When CoHfZr₂ (Cmc2₁, No. 36) is calculated with LDA (remark: doubtful: it includes the strain energy of another functional's geometry), the energy relative to the composition-weighted average of Zr₃Co and Hf₃Co in their Cmcm forms is 0.375 meV per atom.